compound	case	theory	remark	result
hydroxylated α-cristobalite SiO2(101) (single silanols, 4.9 OH/nm²)	reaction O-H* + NbF5 → O-NbF4* + HF (first ligand exchange), slab area 1.63 nm² per cell	HSE06-D3(BJ)//r2SCAN+rVV10 with a ωB97M-V cluster correction	not checked against measurements	E_ads before reaction (negative = bound) -1.28 eV; energy of the separated products relative to the separated reactants -0.17 eV; reaction energy ΔE from non-interacting reactants to adsorbed products, desorption not included -1.10 eV; volatile by-product desorption energy 0.94 eV
mono-F-terminated Si(100)-(2×1) (one F bonded to each dimer atom)	etch step (*Si)2(*SiF)Si• + HBr(g) → (*Si)2(*SiF)SiBr + H(g) (the dangling bond taking Br from HBr), 1.18 nm^2 surface supercell	HSE06-D3(BJ)//r2SCAN+rVV10	not checked against measurements	reactant adsorption energy before reaction (negative means binding) -0.34 eV; net reaction energy including product desorption, relative to the separated reactants 0.25 eV; final-state energy before desorption, relative to the separated reactants 0.23 eV; ΔE_des of the gaseous product 0.01 eV
otherwise H-saturated Si(001)(2×1)	reaction AsH3(g) → AsH2* + H* (dissociative adsorption) at the two atoms of one dimer (bare Ge and bare Ge), periodic surface cell, 2.36 nm²	HSE06-D3(BJ)//r2SCAN+rVV10	not checked against measurements	reactant adsorption energy (negative if bound) -0.94 eV; reaction energy with the separated reactants as the zero of energy, to the product -2.14 eV
Ge(100)-(2×1), with one H on each dimer atom	reaction Ge-H* + TiCl4 → Ge-TiCl3* + HCl (ligand exchange on a hydrogen-ended surface), 1.28 nm² cell	rev-vdW-DF2//r2SCAN+rVV10	not checked against measurements	reactant adsorption energy (negative if bound) -0.35 eV; overall reaction energy, from separated reactants to separated products 0.77 eV; product-complex energy relative to the separated reactants (products adsorbed, not yet desorbed) 0.62 eV; energy of desorption of the gaseous product 0.15 eV
β-Si3N4(0001) with 6.0 NH2 and 6.0 NH per nm²	reaction N-H* + HfCp(NMe2)3 → N-Hf(C5H5)(NMe2)2* + HNMe2 (first ligand exchange), 1.50 nm² cell	RPBE//r2SCAN+rVV10	not checked against measurements	reactant adsorption energy (negative if bound) 0.56 eV; overall reaction energy, from separated reactants to separated products 0.69 eV; E(separated products, best site found) − E(separated reactants) 0.66 eV; product-complex energy relative to the separated reactants (products adsorbed, not yet desorbed) 2.45 eV
otherwise H-covered Si(001)-2×1, with one C atom just under the site	reaction SiH2Cl2(g) → SiH2Cl* + Cl* (dissociative adsorption) at the two atoms of one dimer (bare Si and bare Si), 2.36 nm² cell	RPBE//r2SCAN+rVV10	not checked against measurements	reactant adsorption energy (negative if bound) 0.15 eV; reaction energy with the separated reactants as the zero of energy, to the product -1.67 eV